{"formula": "amorphous SiO2 with 4.1 OH/nm²", "case": "band of the O-H stretch of OH bonded to Si (2 modes per cell) at the reacting site before the step O-H* + SiH2I2 → O-SiH2I* + HI, in-plane cell area of 1.5 nm²", "xc": "rev-vdW-DF2", "remark": "not checked against measurements; one small patch, and a learned potential made the glass", "IIR per cell (E ⊥ surface) [km/mol]": 61}
{"formula": "bare silicon (001) surface with a 2×1 reconstruction", "case": "band of the Si-O stretch of OH bonded to Si (mixed with the motion of the slab's own bonds; bend of OH bonded to Si; the higher in wavenumber of 2 such; one mode per cell) at the reacting site after the step H2O(g) → OH* + H* (at the two atoms of one dimer (bare Si and bare Si)), in-plane cell area of 2.4 nm²", "xc": "rev-vdW-DF2", "remark": "not checked against measurements; the product may have lower forms", "IIR per cell (E ⊥ surface) [km/mol]": 5.5}